HSE06 hybrid DFT predicts that Sb on Ga's site in zinc-blende GaP in F-43m (charge -1, spin 1/2, about C3v symmetry, nucleus: Ga with 4 P at 2.36 Å, 8.34 Å from the atom with the most spin, mean of 3 alike) (remark: the isotropic part lacks core polarization) has a smallest-magnitude principal value of the ⁶⁹Ga hyperfine tensor of 32.9 MHz, an intermediate-magnitude principal value of the ⁶⁹Ga hyperfine tensor of 33.1 MHz and a principal value of A(⁶⁹Ga) with the greatest magnitude of 36.9 MHz.
CCSD(T)//ωB97X-D3(BJ) predicts that the gas-phase ion-pair formation e⁻ + 1,2,4,5-C6H2F4 → C6H2F3⁺ (SMILES Fc1[c]cc(F)c(F)c1) + F⁻ + e⁻ (parent molecule: 1,2,4,5-tetrafluorobenzene) (remark: not checked against measurements) has a thermochemical threshold Eth(0 K) of 11.32 eV.
DFT-LDA predicts that polar orthorhombic (Pca21) Hf0.5Zr0.5O2 with Mg on 6.25% of the cation sites and compensating vacancies on 3.12% of the O sites ((111) film at -2% biaxial strain, one quasi-random Hf15Zr15Mg2O62 cell) (remark: not checked against measurements) has a unit-cell parameter a of 5.136 angstrom, a unit-cell parameter b of 4.978 angstrom and a c lattice parameter of 4.991 angstrom.
r²SCAN+rVV10 gives the ligand transfer F* + In(CH3)3 → CH3* + InF(CH3)2, which hands CH3 to a top Al atom (originally bonded to 3 O and 3 F) on fluorinated α-Al₂O₃(0001) with 15.3 F/nm² (cell area 1.37 nm²) a bond distance of the new C–Al bond in the final state of 2.03 angstrom.
DFT (PBEsol) predicts that diffusion of the pair of substitutional Al and a vacancy on Si sites along the (131) twin boundary in C54 TiSi2 (with a the shortest axis and c the longest) (remark: not checked against measurements) has an activation energy for migration along [101̄] of 1.24 eV, an Em (in-plane, ⊥ [101̄]) of 1.81 eV, an excess migration barrier over bulk for the easiest direction of 0.44 eV and a migration barrier in the easiest direction minus the bulk's, plus the segregation energy of -1.00 eV.
r²SCAN on r²SCAN+rVV10 geometries gives an O atom (in C9H21O3Ti; bonded to C and Ti, and to Hf of the surface) of the adsorbed product of the step O-H* + Ti(OiPr)4 → O-Ti(OiPr)3* + iPrOH on amorphous HfO₂ bearing 6.7 OH groups per square nanometer (0.84 nm⁻² coverage) (remark: one small patch, and a learned potential made the glass; the product may have lower forms) a Bader atomic charge q(O) in the electronic ground state of -1.22 e, a q_Bader(O) with the core hole (hole charge included) of -0.73 e and a ΔN_Bader of the adsorbate (core-hole state minus ground state, overestimates charge transfer) of 0.20.
r²SCAN ΔSCF predicts that an In atom (with a share of the trapped electrons; neighbours O at 2.08, 2.26, 2.26, 2.35 and 2.49 Å; nearest metal In at 3.02 Å; 2.81 Å from the defect) at interstitial H (charge -1; as a hydroxyl; nearest metals In at 2.6 Å, In at 2.8 Å, In at 2.8 Å, In at 2.8 Å and In at 3.2 Å) in amorphous In-Zn mixed oxide with a molar In-to-Zn ratio of 2:1 (remark: not checked against measurements; a learned potential made the glass; it may ionize in a larger cell; metals trap two of the electrons, and in HSE06 such forms are almost never as stable as charge +1; includes a lasting rearrangement of the glass; without the cell's charged background, about 0.2 eV higher per unit of positive charge) has an In 3d BE shift vs. mean In BE of the defect-free film of -0.36 eV.
HSE06-D3(BJ) on r²SCAN+rVV10 geometries predicts that the MoSe₂/In₂S₃ heterobilayer with polar α-In₂Se₃-type In₂S₃ (commensurate 2×2/√3×√3 heterobilayer, twist angle 30°, strain applied to the polar layer, whose dipole points at MoSe₂ on its 4-fold coordinated face) (remark: not checked against measurements) has an electrostatic potential offset of the upper vacuum from the lower vacuum of 1.710 V.
rev-vdW-DF2 gives the band of the symmetric Ru-O stretch of O bonded to three Cu and Ru (mixed with the antisymmetric Cu-O stretch of O bonded to three Cu and Ru; one mode per cell) at the reacting site after the step RuO4 → RuO3* + O* on bare Cu(111) surface (simulation cell of 0.9 nm²) (remark: the product may have lower forms) a mean internuclear distance r of the bonds taking part in the stretch of 1.872 angstrom.
r²SCAN+rVV10 on rescaled r²SCAN geometries gives Sᵢ in vanadium disilicide (VSi₂) in P6₂22 (S₂ partial pressure of 1 bar, provided no compound precipitates) (remark: not checked against measurements) a base-10 logarithm of the solid solubility of sulfur at 100 °C in atoms per matrix atom of -68.1, a base-10 logarithm of the solid solubility of sulfur at 400 °C in atoms per matrix atom of -40.2 and a base-10 logarithm of the solid solubility of sulfur at 800 °C in atoms per matrix atom of -27.2.
r2SCAN meta-GGA predicts that I_Ge in germanium-I (in the q = +1 charge state) (remark: rough, as its electronic state depends on the k-points; sensitive to a small gap between the defect's levels) has an on-site force constant of I along the softest direction of 2.6 eV/Å², an on-site force constant of I along the intermediate principal axis of 2.6 eV/Å² and an I self-force constant along the stiffest principal axis of 3.1 eV/Å².
HSE06 hybrid DFT gives C on O's site next to Mg on Zr's site in monoclinic ZrO2 in P21/c (charge -1, spin 1/2, on the O site with 3 Zr at a mean 2.09 Å, about C1 symmetry, nucleus: Zr with 6 O at 2.10 to 2.29 Å and 1 C at 2.38 Å, 2.38 Å from the atom with the most spin) (remark: this charge is never the stable one) a CQ(⁹¹Zr) of -47.3 MHz, a ηQ of 0.44, a ∫(ρ↑ − ρ↓) dV over the atom's Voronoi cell of 0.087 electrons, a spin-up minus spin-down s occupation in the atom's PAW sphere of 0.013 electrons, a PAW-sphere p spin population of the atom of 0.004 electrons and a d contribution to the site's PAW-sphere spin magnetisation of 0.055 electrons.
PBEsol on HSE06 geometries gives an Y_Al-Ti_Al pair in wurtzite aluminium nitride in P6₃mc (charge -1, spin 1, about Cs symmetry, nucleus: Al with 4 N at 1.85 to 1.92 Å, 2.87 Å from the atom with the most spin, mean of 2 alike) (remark: the isotropic part lacks core polarization) a ²⁷Al isotropic hyperfine coupling constant of 7.69 MHz and a ²⁷Al dipolar hyperfine coupling b (A∥ = a_iso + 2b) of 0.45 MHz.
HSE06-D3(BJ)//r²SCAN+rVV10 gives the reaction Y* + 3 HCl(g) + 2 NH3(g) → Y vacancy holding 3 H + YCl3(NH3)2(g) at a top Y atom (originally bonded to 5 O) on bare bixbyite Y2O3(111) (1.94 nm² cell) (remark: not checked against measurements) a net reaction energy per atom removed of -2.90 eV.
rev-vdW-DF2 gives H elimination from cyclo[CH₂CH₂CHCHCH]* to give CpH* and H* on the Si/Ti-terminated (0001) facet of Ti₅Si₃ (remark: the program warned about an electronic state) a C–H distance in the transition state, breaking bond of 1.78 angstrom, a ν_imag of the transition state (magnitude, slab frozen) of 573 cm⁻¹, a q_Bader(ads) at the TS of -1.28 e and a ZPE(TS) − ZPE(reactant state) of -0.19 eV.
RPBE on r²SCAN geometries predicts that dissolved Cr in tungsten hemicarbide (W₂C) in P3̄1m (chemical-potential range limited by precipitation of the pure elements or by vacancies forming spontaneously, without other compounds as competing phases) (remark: the same calculation in r2SCAN missed its lab check) has an equilibrium activation energy Q for diffusion via W vacancies in the W-rich limit, measured from its lowest-energy site of 3.75 eV and an equilibrium Ea for W-vacancy-assisted diffusion from the ground-state site, C-rich of 3.70 eV.